{"formula": "rocksalt CsCl (001)", "case": "thickness t = 13.8 Å", "xc": "PBE+D3", "electron affinity (EA) [eV]": 0.5}
{"formula": "HfO2 (100)", "sg": "#29", "case": "thickness t = 10.6 Å", "xc": "LDA", "electron affinity (EA) [eV]": 3.3, "experimental value": "HfO2 (phase not stated): electron affinity = 2.5 eV"}
{"formula": "GaAl6P7", "sg": "Cm", "case": "neutral Al-on-P antisite (site 7 of 7), 42-atom cell, from the pure elements", "xc": "PET-OMat-S (machine-learned potential)", "formation enthalpy [eV]": 4.0}
{"formula": "HfNbS4", "sg": "P-3m1", "xc": "revTPSS", "near-Fermi-level density of states (DOS, window half-width ≈ 0.4 eV) [states/eV per atom]": 0.344}
{"formula": "Fe3CoPdNi", "sg": "Cm", "case": "(010) surface, 3.6 Å film", "xc": "PBEsol", "work function [eV]": 4.7}
{"formula": "vacancy-ordered double perovskite PdRb2Cl6 (111)", "case": "thickness t = 22.8 Å", "xc": "LDA", "remark": "doubtful: it includes the strain energy of another functional's geometry", "surface energy per unit area [J m⁻²]": 0.1}
{"formula": "NbWS2Se2", "sg": "#156", "case": "P substitutional on S (next to 3 W), 1 of 8 replaced", "xc": "LDA", "remark": "doubtful: it includes the strain energy of another functional's geometry", "substitution energy [eV]": 1.8}
{"formula": "AsGaSe2Te", "sg": "#8", "case": "2D slab, layer count 1", "xc": "LAK", "remark": "doubtful", "electron affinity (EA) [eV]": 5.4}
{"formula": "B1 InN (001)", "case": "thickness t = 11.8 Å", "xc": "rSCAN", "remark": "doubtful: it includes the strain energy of another functional's geometry", "surface energy per unit area [J m⁻²]": 1.0}
{"formula": "MnRhP4", "sg": "P2/m", "xc": "LDA", "total magnetic moment per atom [μ_B/atom]": 0.0}
{"formula": "W2SSe3", "sg": "#12", "case": "2D slab, layer count 1", "xc": "HSE06@PBE", "remark": "doubtful", "electron affinity (EA) [eV]": 3.0}
{"formula": "Sn8AuNi (010)", "sg": "#21", "case": "thickness t = 17.5 Å", "xc": "r²SCAN", "remark": "doubtful", "near-Fermi-level density of states (DOS, window half-width ≈ 0.2 eV) [states/eV per atom]": 0.410}
{"formula": "AgCo (10-10)", "sg": "#166", "case": "thickness t = 3.9 Å", "xc": "LDA", "remark": "doubtful: it includes the strain energy of another functional's geometry", "surface energy per unit area [J m⁻²]": 1.8}
{"formula": "Sc4As3P", "sg": "#221", "xc": "PET-OMat-S (machine-learned potential)", "Voigt–Reuss–Hill shear modulus [GPa]": 52.79, "aggregate Young's modulus Y (VRH) [GPa]": 131.1, "highest Γ-point phonon frequency of the simulation cell [cm⁻¹]": 250.9, "enthalpy of mixing ΔH_mix from the Fm-3m end members ScAs and ScP [meV/atom]": 9.204, "Poisson's ratio from the Hill-averaged bulk and shear moduli": 0.242, "longitudinal sound velocity vl (polycrystalline) [km s⁻¹]": 5.889}
{"formula": "Bi3SbTe6", "case": "neutral Bi-on-Te antisite (site 2 of 6) in a sheet, 20-atom cell", "xc": "PBEsol", "remark": "doubtful: the moment doesn't fit the electron count, so bands are partly filled on this k-mesh", "net spin magnetic moment per cell [μB]": 0.715, "highest spin magnetic moment among all atomic sites [μB]": 0.060}
{"formula": "SnGeS2", "sg": "#26", "xc": "LDA", "direction-averaged hole mass mh (harmonic mean) [m_e]": 0.318}
{"formula": "TlAlPAs", "sg": "P3m1", "xc": "HSE06+D3(BJ)", "calculated band gap [eV]": 0.5}
{"formula": "ZnCdTe2 (11-20)", "sg": "#160", "case": "thickness t = 9.0 Å", "xc": "PBE", "electron affinity (EA) [eV]": 3.8}
{"formula": "TaAl12", "sg": "Im-3", "case": "(001) surface, 11.5 Å film", "xc": "PET-OMat-S (machine-learned potential)", "surface energy per unit area [J m⁻²]": 1.1}
{"formula": "CsSb2S4", "sg": "P-1", "xc": "rSCAN", "remark": "doubtful: it includes the strain energy of another functional's geometry", "E_f [eV per atom]": -0.6}
{"formula": "delafossite CoPdO2 (10-10)", "case": "thickness t = 5.8 Å", "xc": "PW91", "remark": "doubtful: it includes the strain energy of another functional's geometry", "surface energy per unit area [J m⁻²]": 1.9}
{"formula": "TiGe (0001)", "sg": "#194", "case": "thickness t = 10.1 Å", "xc": "PBE", "surface energy per unit area [J m⁻²]": 1.2}
{"formula": "MoTiHf2Si4", "sg": "#6", "xc": "PBE", "a [Å]": 5.100, "b [Å]": 3.734, "unit-cell parameter c [Å]": 6.672}
{"formula": "CuO (101)", "sg": "#131", "case": "thickness t = 5.1 Å", "xc": "PBE", "near-Fermi-level density of states (DOS, window half-width ≈ 0.2 eV) [states/eV per atom]": 0.722}
{"formula": "InS", "sg": "#187", "case": "2D slab, 4L", "xc": "PBE+D4", "ionization potential (IP) [eV]": 5.9}
{"formula": "Al2InB3N6", "sg": "P31m", "xc": "PET-MAD-S 1.6 (machine-learned potential)", "Voigt–Reuss–Hill shear modulus [GPa]": 79.65, "aggregate Young's modulus Y (VRH) [GPa]": 214.8, "highest Γ-point phonon frequency of the simulation cell [cm⁻¹]": 1072, "Poisson's ratio from the Hill-averaged bulk and shear moduli": 0.348, "longitudinal sound velocity vl (polycrystalline) [km s⁻¹]": 8.781, "transverse elastic wave velocity in the polycrystal [km s⁻¹]": 4.239}
{"formula": "SnZnS2", "sg": "#160", "case": "2D slab, 2L", "xc": "rev-vdW-DF2", "avg. NN distance rNN [Å]": 2.441, "thickness excluding van der Waals radii [Å]": 12.54, "mean layer spacing [Å]": 7.772}
{"formula": "Pt3Sc2Si2", "sg": "#55", "xc": "PBEsol", "near-Fermi-level density of states (DOS, window half-width ≈ 0.4 eV) [states/eV per atom]": 0.216}
{"formula": "C54 TiSi2", "sg": "Fddd", "xc": "PET-MAD-S 1.6 (machine-learned potential)", "E_f [eV per atom]": -0.5, "experimental value": "formation enthalpy = -42.9 kcal/mol, or -0.62 eV/atom (298 K)"}
{"formula": "Al4ZnMgO8", "sg": "#216", "xc": "rigid-ion Morse (force field)", "mean atomic volume [Å³/atom]": 9}
{"formula": "Mg5CdO6", "sg": "C2/m", "case": "(100) surface, 13.9 Å film", "xc": "r²SCAN", "remark": "doubtful: it includes the strain energy of another functional's geometry", "surface energy per unit area [J m⁻²]": 2.5}
{"formula": "Ga6InAlP4As4", "sg": "#1", "xc": "PET-MAD-S 1.6+D3(BJ) (machine-learned potential)", "bulk modulus B0 [GPa]": 72}